Simulation summary

Task: estimate the r2SCAN+rVV10 result for MgCd2SnS4 in No. 44.
Answer: median energy of the optical transitions 4.170 eV

Q: What does TPSS give for zircon ScVO4?
A: The median energy of the optical transitions is 6.593 eV.

Q: What does HSE06 give for Zn2Cd2S2SeTe in C2?
A: The median energy of the optical transitions is 6.197 eV.

Task: estimate the r2SCAN+D4 result for N in No. 20 (pressure: 2 GPa).
Answer: median energy of the optical transitions 11.66 eV

Task: estimate the PBEsol result for BeAg2SnTe3S in No. 1.
Answer: median energy of the optical transitions 2.865 eV

Q: What does G0W0+BSE give for BaGe2O3 in No. 15 (pressure: 2 GPa)?
A: The median energy of the optical transitions is 6.204 eV.

Task: estimate the r2SCAN+rVV10 result for AgBC4N4 in No. 215 ((001) biaxial strain, ε = +1.6%).
Answer: median energy of the optical transitions 8.269 eV

Q: What does PBEsol give for LaBiIn2O6 in No. 31 ((010) biaxial strain, ε = +0.5%)?
A: The median energy of the optical transitions is 6.301 eV, the energy relative to the unstrained cell is 0.335 meV/atom and the mean in-plane stress, positive in tension is 0.977 GPa.

Q: What does PBEsol give for BaCaAl2O5 in No. 8 (constrained to the SrCaAl2O5 lattice)?
A: The median energy of the optical transitions is 9.578 eV.

Q: What does r2SCAN give for Na5InF8 in No. 166 (initially C2/m)?
A: The median energy of the optical transitions is 14.21 eV and the energy relative to the R-3m structure is 0.00 meV/atom.

Q: What does MS1 give for TlSrF3 in No. 221?
A: The median energy of the optical transitions is 8.390 eV.

Task: estimate the PBEsol result for MgCd3SeTe3 in P3m1 (-3.6% biaxial strain in the (0001) plane, other dimensions held).
Answer: median energy of the optical transitions 4.551 eV, energy relative to the unstrained cell 28.25 meV/atom and mean in-plane stress, positive in tension -3.993 GPa

Task: estimate the TASK result for Hg2ZnSeTe2 in No. 156.
Answer: median energy of the optical transitions 3.549 eV

Q: What does SCAN+rVV10 give for CaBiSe2F in No. 129?
A: The median energy of the optical transitions is 1.735 eV.

Q: What does r2SCAN+rVV10 give for LaLuTa2N4O2 in No. 42?
A: The median energy of the optical transitions is 5.110 eV.

Task: estimate the r2SCAN result for Zn2Pb3S3Se2 in No. 166.
Answer: median energy of the optical transitions 3.495 eV

Q: What does r2SCAN+D3(BJ) give for SNF in No. 114 (pressure: 2 GPa)?
A: The median energy of the optical transitions is 8.839 eV.

Q: What does r2SCAN give for BaCaNH in P63mc?
A: The median energy of the optical transitions is 4.847 eV.

Q: What does r2SCAN give for Li2HgSnS2Te2 in No. 42?
A: The median energy of the optical transitions is 4.632 eV.

Task: estimate the r2SCAN result for Zn2Cd2SSe2Te in Amm2.
Answer: median energy of the optical transitions 5.414 eV

Q: What does rev-vdW-DF2 give for Ti4O4TeS3 in No. 107 (constrained to the Zr4O4TeS3 lattice)?
A: The median energy of the optical transitions is 1.956 eV.

Q: What does r2SCAN-L give for normal spinel MgAl2O4?
A: The median energy of the optical transitions is 13.28 eV.

Task: estimate the r2SCAN+D3(BJ) result for SbN9 in R-3 (at 1 GPa).
Answer: median energy of the optical transitions 5.783 eV

Q: What does rev-vdW-DF2 give for P4Se2S3 in No. 15 (constrained to the As4Se2S3 lattice)?
A: The median energy of the optical transitions is 3.674 eV.